Simulation summary

ordered Cd0.5Hg0.5In4Sb4Se in Cm by PET-OMat-S (machine-learned potential) → modulus of rigidity (Hill average) 16.45 GPa, VRH Young's modulus 43.20 GPa, highest zone-center phonon frequency of the computed cell 189.3 cm⁻¹, Poisson's ratio (Hill) 0.313, longitudinal wave speed cL in a polycrystal 3.307 km/s, vt (polycrystal) 1.724 km/s
CdSnO3 in P21/m by MACE-MPA-0 (machine-learned potential) → modulus of rigidity (Hill average) 27.65 GPa, VRH Young's modulus 75.67 GPa, Poisson's ratio (Hill) 0.368, longitudinal wave speed cL in a polycrystal 4.729 km/s, vt (polycrystal) 2.159 km/s, Debye temperature ΘD from the average sound velocity 289.8 K; vs lab value: CdSnO3 (perovskite structure, Pnma): longitudinal speed of sound 6.33 km/s (polycrystal), transverse speed of sound 3.38 km/s (polycrystal)
ordered Sr0.5Ca0.5CuP in P-3m1 by PET-MAD-S 1.6 (machine-learned potential) → modulus of rigidity (Hill average) 49.38 GPa, VRH Young's modulus 119.9 GPa, elastic stiffness c11 159.4 GPa, elastic stiffness c12 33.98 GPa, elastic stiffness c13 38.21 GPa, elastic stiffness c33 102.1 GPa
Ba2PtPd in P21/m by PET-OMat-S (machine-learned potential) → modulus of rigidity (Hill average) 14.99 GPa, VRH Young's modulus 39.41 GPa, Poisson's ratio (Hill) 0.315, longitudinal wave speed cL in a polycrystal 2.686 km/s, vt (polycrystal) 1.397 km/s, Debye temperature ΘD from the average sound velocity 147.9 K